When the (100) surface plane of Sc2MoGa5 in I4mm, No. 107 (15.3 Å film) is calculated with r2SCAN+SOC, the work function is 4.43 eV.
We ran LDA on the (100) surface plane of BaFeCoP2 in I-4m2, No. 119 (7.4 Å film) and found that its work function is 3.84 eV.
When the (010) surface plane of Sr2PdAg in P21/m, No. 11 (6.9 Å film) is calculated with r2SCAN+SOC, the work function is 2.85 eV.
When the (100) surface of Ag2Te2Se in C2/m (13.8 Å film) is calculated with HISS, the work function is 5.49 eV.
We ran HSE03 on the (110) surface plane of MgSc2Ir in P4/mmm, No. 123 (13.2 Å film) and found that its work function is 3.57 eV.
We ran r2SCAN+D3(BJ) on the (001) surface plane of TiPdSi in Pnma, No. 62 (7.4 Å film) and found that its work function is 4.02 eV.
When the (100) surface of Sc5AsTe5 in C2/m (12.0 Å film) is calculated with GGA-PBEsol, the work function is 4.00 eV.
We ran HISS on the (110) surface of WRu3CoSi5 in P4mm (6.2 Å film) (remark: doubtful: the k-mesh, or the interpolation on it, may be too coarse) and found that its work function is 4.91 eV.
We ran r²SCAN on the (100) surface plane of ordered Ta0.5Nb0.5Se4 in P422, No. 89 (11.8 Å film) and found that its work function is 5.40 eV.
When the (100) surface plane of YNbSn in P4/nmm, No. 129 (4.2 Å film) is calculated with r²SCAN, the work function is 3.38 eV.
We ran r2SCAN+SOC on the (110) surface plane of Y4AuAl3 in P4/mmm, No. 123 (12.6 Å film) and found that its work function is 3.56 eV.
When the (110) surface of Ir3CoSi2 in Pmc21 (10.4 Å film) is calculated with GGA-PBEsol, the work function is 5.05 eV.
When As substituting for S in a sheet of NbS2 (1 in 24) is calculated with GGA-PBEsol, the work function is 5.39 eV.
We ran HSE on the (001) surface plane of Zr5Ni2 in C2/c, No. 15 (9.3 Å film) and found that its work function is 3.60 eV.
We ran r2SCAN+SOC on the (100) surface plane of HfRhAl in Pnma, No. 62 (12.6 Å film) and found that its work function is 3.24 eV.
We ran optB88-vdW on the (100) surface plane of LaPdNiGe2 in P4/nmm, No. 129 (6.3 Å film) and found that its work function is 3.70 eV.